Simulation summary

| crystal | case | functional | remark | result |
|---|---|---|---|---|
| W (110), bare | reaction Hf(NEtMe)4 → Hf(NEtMe)3* + NEtMe* (Hf(NEtMe)4 = tetrakis(ethylmethylamido)hafnium) at a full inhibitor layer of acetic acid (bound by AcOH → C2H3O2* + ½ H2; 7.4 per nm²), less one molecule per cell,, 1.48 nm² supercell, gas pressure 10 Pa | transition-state theory on rev-vdW-DF2//r2SCAN+rVV10 | not checked against measurements; from a constrained structure, not a true saddle; the final products' energy is unknown; the inhibitors move aside, over an unknown barrier; with estimated vibrations | log10(net TOF / s⁻¹) at 150 °C, without competing reactions -63.7; log10(net TOF / s⁻¹) at 250 °C, without competing reactions -52.9; log10(net TOF / s⁻¹) at 350 °C, without competing reactions -45.5 |
| TiN(111) covered by a complete O layer continuing the N sublattice, with H on one third of the O atoms | reaction O-H* + HfCpCl3 → O-Hf(C5H5)Cl2* + HCl (HfCpCl3 = trichloro(cyclopentadienyl)hafnium), 0.93 nm² supercell, gas pressure 10 Pa | transition-state theory on optB88-vdW//r2SCAN+rVV10 | r2SCAN+rVV10 missed its lab check on sticking probabilities; a lower path may exist; other bonds change too | log10(net TOF / s⁻¹) at 150 °C, without competing reactions 0.8; log10(net TOF / s⁻¹) at 250 °C, without competing reactions 0.2; log10(net TOF / s⁻¹) at 350 °C, without competing reactions -0.2; log10(net TOF / s⁻¹) at 450 °C, without competing reactions -0.4 |
| a-Si$_{3}$N$_{4}$ with 4.3 NH$_{2}$/nm² and 4.3 NH/nm² | reaction C11H19O2* + H* → Hthd at a full inhibitor layer of 2,2,6,6-tetramethyl-3,5-heptanedione (enol) (bound by Hthd + NH2* → C11H19O2* + NH3; 1.7 per nm²), 1.16 nm² of surface per supercell | transition-state theory on rev-vdW-DF2//r2SCAN+rVV10 | r2SCAN+rVV10 missed its lab check on layers' densities and losses; its edge-sharing tetrahedra may be unusually reactive; no saddle was found; one patch of a glass that a learned potential made; the slab has a lower form | log10(net TOF / s⁻¹) at 150 °C, without competing reactions -22.7; log10(net TOF / s⁻¹) at 250 °C, without competing reactions -14.8; log10(net TOF / s⁻¹) at 350 °C, without competing reactions -9.4; log10(net TOF / s⁻¹) at 450 °C, without competing reactions -5.6 |
| amorphous HfO$_{2}$ film surface with an areal OH density of 6.7/nm² | reaction O-H* + SnCl4 → O-SnCl3* + HCl, 1.19 nm² supercell, gas pressure 10 Pa | transition-state theory on optB88-vdW//r2SCAN+rVV10 | r2SCAN+rVV10 missed its lab check on sticking probabilities; a lower path may exist; one patch of a glass that a learned potential made; the saddle may be that of another motion | log10(net TOF / s⁻¹) at 150 °C, without competing reactions -1.6; log10(net TOF / s⁻¹) at 250 °C, without competing reactions 1.3; log10(net TOF / s⁻¹) at 350 °C, without competing reactions 3.2; log10(net TOF / s⁻¹) at 450 °C, without competing reactions 3.6 |
| Ru (0001), bare | reaction SiH3(NiPr2) → SiH2(NiPr2)* + H* (SiH3(NiPr2) = (diisopropylamino)silane) at a full inhibitor layer of butanethiol (bound by BuSH → C4H9S* + ½ H2; 5.7 per nm²), less one molecule per cell,, 1.57 nm² supercell, gas pressure 10 Pa | transition-state theory on optB88-vdW//r2SCAN+rVV10 | not checked against measurements; from a constrained structure, not a true saddle; other bonds change too; the top may be a constrained point on the way into the layer; with estimated vibrations | log10(net TOF / s⁻¹) at 150 °C, without competing reactions -4.1; log10(net TOF / s⁻¹) at 250 °C, without competing reactions -3.6; log10(net TOF / s⁻¹) at 350 °C, without competing reactions -3.3 |
| amorphous Al$_{2}$O$_{3}$ film surface with an areal OH density of 7.2/nm² | reaction [C2H5O]* + MoO2Cl2 → Cl* + [C2H5O]MoO2Cl at a full inhibitor layer of ethanol (bound by EtOH + OH* → C2H5O* + H2O; 5.4 per nm²), 1.11 nm² supercell, gas pressure 10 Pa | transition-state theory on optB88-vdW//r2SCAN+rVV10 | not checked against measurements; an unconfirmed saddle; one patch of a glass that a learned potential made; the separated products may be too high; the slab has a lower form; with estimated vibrations | log10(net TOF / s⁻¹) at 250 °C, without competing reactions 4.1; log10(net TOF / s⁻¹) at 400 °C, without competing reactions 3.4; log10(net TOF / s⁻¹) at 550 °C, without competing reactions 2.7 |
| amorphous SiO2 with 4.1 OH per nm², carrying the product of O-H* + Ru(EtCp)(dmpd) → O-Ru(EtCp)* + Hdmpd | reaction Ru(EtCp)* + H2 → RuH(EtCp)* + H* (with that H on an atom that held the fragment), 1.45 nm² supercell, gas pressure 10 Pa | transition-state theory on ωB97M-V//r2SCAN+rVV10 | not checked against measurements; one patch of a glass that a learned potential made; the precursor's own reaction is doubtful; the product can fall back, so it assumes a further step that takes 1 s; the product is barely a minimum; the reference surface isn't in its lowest form; the reference surface relaxed to a lower form; the slab has a lower form | log10(net TOF / s⁻¹) at 150 °C, without competing reactions -17.0; log10(net TOF / s⁻¹) at 250 °C, without competing reactions -15.8; log10(net TOF / s⁻¹) at 350 °C, without competing reactions -15.0; log10(net TOF / s⁻¹) at 450 °C, without competing reactions -14.4 |
| Si(110), with one H on each top Si atom | reaction Si-H* + BuSH → Si-SBu* + H2 (BuSH = butanethiol), 1.25 nm² cell, gas at 10 Pa | transition-state theory on r2SCAN+rVV10 | this method missed its lab check on sticking probabilities; with estimated vibrations | log10(net TOF / s⁻¹) at 150 °C, without competing reactions -17.0; log10(net TOF / s⁻¹) at 250 °C, without competing reactions -13.9; log10(net TOF / s⁻¹) at 350 °C, without competing reactions -11.7; log10(net TOF / s⁻¹) at 450 °C, without competing reactions -10.1 |
| amorphous TiO$_{2}$ film surface with an areal OH density of 4.1/nm² | reaction O-H* + Hf(OiPr)4 → O-Hf(OiPr)3* + iPrOH (Hf(OiPr)4 = tetraisopropoxohafnium), 1.46 nm² supercell, gas pressure 10 Pa | transition-state theory on rev-vdW-DF2//r2SCAN+rVV10 | this method missed its lab check on sticking probabilities; includes a surface proton's move; no saddle was found; one patch of a glass that a learned potential made; the path is probably at a poor site | log10(net TOF / s⁻¹) at 150 °C, without competing reactions 3.7; log10(net TOF / s⁻¹) at 250 °C, without competing reactions 4.1; log10(net TOF / s⁻¹) at 350 °C, without competing reactions 4.0; log10(net TOF / s⁻¹) at 450 °C, without competing reactions 4.0 |
| native-oxide model for ruthenium consisting of a disordered RuO$_{2}$ layer on Ru(0001) with 3.8 OH per square nanometre | reaction Hf(NMe2)4 → C8H23HfN4* + H* (by C-H scission; Hf(NMe2)4 = tetrakis(dimethylamido)hafnium) at a full inhibitor layer of aniline (bound by aniline + OH* → C6H6N* + H2O; 3.8 per nm²), less one molecule per cell,, 1.57 nm² supercell, gas pressure 10 Pa | transition-state theory on rev-vdW-DF2//r2SCAN+rVV10 | not checked against measurements; its electronic state is in doubt; one patch of a glass that a learned potential made; the product can fall back, so it assumes a further step that takes 1 s; with estimated vibrations | log10(net TOF / s⁻¹) at 150 °C, without competing reactions -5.8; log10(net TOF / s⁻¹) at 250 °C, without competing reactions -8.2; log10(net TOF / s⁻¹) at 350 °C, without competing reactions -9.8 |
| hydroxylated m-ZrO$_{2}$(-111) with 4.5 bridging OH/nm² | reaction C4H9S* + H2O → BuSH + OH* at a full inhibitor layer of butanethiol (bound by BuSH + OH* → C4H9S* + H2O; 3.0 per nm²), 1.33 nm² supercell, gas pressure 10 Pa | transition-state theory on r2SCAN+rVV10 | this method missed its lab check on layers' densities and losses; the loss may only thin the layer | log10(net TOF / s⁻¹) at 150 °C, without competing reactions 0.9; log10(net TOF / s⁻¹) at 250 °C, without competing reactions 1.9; log10(net TOF / s⁻¹) at 350 °C, without competing reactions 2.6; log10(net TOF / s⁻¹) at 450 °C, without competing reactions 2.9 |
| Cu (111), bare | reaction C6H9* + H2O → hexyne + OH* at a full inhibitor layer of 3-hexyne (bound by hexyne → C6H9* + ½ H2; 2.7 per nm²), 1.48 nm² supercell, gas pressure 10 Pa | transition-state theory on optB88-vdW//r2SCAN+rVV10 | r2SCAN+rVV10 missed its lab check on layers' densities and losses; a higher saddle may lie on the way; the loss may only thin the layer | log10(net TOF / s⁻¹) at 150 °C, without competing reactions -2.3; log10(net TOF / s⁻¹) at 250 °C, without competing reactions -1.7; log10(net TOF / s⁻¹) at 350 °C, without competing reactions -1.4; log10(net TOF / s⁻¹) at 450 °C, without competing reactions -1.1 |